First-principles data

crystal	space group	case	functional	remark	result
the aqueous equilibrium [Ce(H2O)8]³⁺ + C3H6NO2⁻ ⇌ [Ce(C3H6NO2)(H2O)6]²⁺ + 2 H2O	-	ligand, in any protonation state: β-alaninate	PBE0-D3(BJ)/SMD//B3LYP-D4 with 12 explicit outer waters	the same calculation in ωB97M-V/SMD missed its lab check; the method's mean absolute error on like measurements is 3.3 log units	decadic logarithm of the complexation constant at 25 °C 4.7
amorphous SiO₂ with a surface OH density of 4.1 nm⁻²	-	band of the O-H stretch of hydrogen-bonded OH bonded to Si (the lower in wavenumber of 2 such; one mode per cell) at the reacting site before the step O-H* + (O)2Hf(C5H5)(NMe2)* → (O)3Hf(C5H5)* + HNMe2 (earlier: HfCp(NMe2)3 binds at O-H and loses NMe2 as HNMe2, then the grafted group loses NMe2 as HNMe2 to another O-H), cell area 1.5 nm²	r2SCAN+rVV10	such values missed their lab check in r2SCAN+rVV10; one small patch, and a learned potential made the glass; rough for a hydrogen-bonded group	anharmonic vibrational frequency in the Morse approximation 3156 cm-1
clean RuAl(110)	-	surface Ru atom (bonded to 6 Al and 4 Ru, and to O of the adsorbate; level with the adsorbate-free surface's top heavy atom) beside intact adsorbed phenol, adsorbed at a surface density of 1.00 × 10¹⁴ per cm²	PBEsol ΔSCF on r2SCAN+rVV10 geometries	its lab check passed, but had no case like this; its calibration, in a metal, may not carry over	E_B(Ru 3d5/2) (E_F = 0, calibrated to one experimental line) 278.63 eV
HfSiO4	I41/amd	N on O's site next to Si on Hf's site, charge 0, spin 1/2, about Cs symmetry, nucleus: O with 1 Si at 1.63 Å and 2 Hf at 2.12 to 2.28 Å, 2.92 Å from the atom with the most spin, mean of 2 alike	HSE	-	isotropic part of the ¹⁷O hyperfine tensor -1.00 MHz; ¹⁷O dipolar hyperfine coupling T (A∥ = a_iso + 2T) -1.90 MHz; quadrupolar coupling constant χ of oxygen-17 -3.12 MHz; EFG asymmetry parameter η 0.85; ∫(ρ↑ − ρ↓) dV over the atom's Voronoi cell 0.009 electrons; p-orbital spin population in the atom's PAW sphere 0.007 electrons
Mo(CO)₆(ads) on clean Ta(110)	-	adsorbed as the whole molecule, 0.81 per square nanometre	r2SCAN+rVV10	this method missed its lab check	electronic adsorption energy ΔE_ads, exothermic negative -10.38 eV
amorphous Ga-Zn oxide (Ga:Zn = 1:1)	-	O atom (neighbours Ga at 1.81 Å (which has 4 O), Zn at 1.98 Å (4 O), Zn at 2.01 Å (4 O); 3.98 Å from the defect) at interstitial H (charge -1; as H on metal; nearest metals Zn at 1.6 Å, Zn at 2.0 Å, Zn at 3.2 Å, Ga at 3.2 Å and Zn at 3.5 Å)	r2SCAN ΔSCF	not checked against measurements; a learned potential made the glass; usually not the lowest form at this charge; without the cell's charged background, about 0.2 eV higher per unit of positive charge	core-electron binding energy shift ΔCEBE of O 1s from the O mean in the defect-free film -0.55 eV
zinc-blende GaAs	F-43m	Ga on As's site next to a vacancy of As, charge 0, spin 1/2, about C1 symmetry, nucleus: Ga with 3 As at 2.43 to 2.51 Å and 1 Ga at 2.48 Å, 2.48 Å from the atom with the most spin	HSE	the isotropic part lacks core polarization	smallest-magnitude principal value of the ⁶⁹Ga hyperfine tensor 447 MHz; ⁶⁹Ga principal hyperfine coupling constant (second largest in magnitude) 451 MHz; principal value of A(⁶⁹Ga) with the greatest magnitude 566 MHz
aqueous conversion of [Co(C6H4O7)(H2O)3]⁻ (octahedral, singlet, ligand bound by 1 alcohol O and 2 carboxyl O) to [Co(C6H5O7)(OH)(H2O)2]⁻ (octahedral, singlet, ligand bound by 1 alcohol O and 2 carboxyl O, protonated at carboxyl O)	-	balanced by liquid water; ligand, in any protonation state: citrate	PBE0-D3(BJ)/SMD//B3LYP-D4 with no outer waters	not checked against measurements	standard free energy change ΔG° at 25 °C -2.5 kJ mol⁻¹